The recoil ejection of TiH from the surface of initially clean TiN(100) surface with H added to a coverage of 2.8 × 10¹⁴ cm⁻² (entire TiH fragment knocked perpendicularly away from the surface, initially held by 5 Ti–N bonds with its Ti atom 1.74 Å lower than the highest atom, lateral cell area 0.71 nm², 0 K) was studied in r²SCAN, where its mean length of its Ti-N bonds to the surface (before the kick) equals 2.16 Å, its Ti-H bond length within the group (before the kick) equals 1.74 Å, its total Bader charge of the group (before the kick) equals 1.34 e, its Bader charge of the kicked Ti (before the kick) equals 1.84 e and its mean Bader charge of the N bonded to it (before the kick) equals -1.71 e.